Formula & Space group & Case & Method & Remark & Result \\
\hline
Sn$_{3}$TiSe$_{8}$ & P2/m & - & r2SCAN+D3(BJ) & - & V/N 25 Å3/atom \\
Mg4ZnS5 & I4/m & - & PBEsol & - & V/N 17 Å3/atom \\
CuGaSeTe & I212121 & +2.4% biaxial strain in the (100) plane & r²SCAN & - & V/N 25 Å3/atom \\
NbTaTi & P3m1 & - & HSE06 & doubtful: it includes the strain energy of another functional's geometry & formation energy per atom 0.1 eV atom⁻¹ \\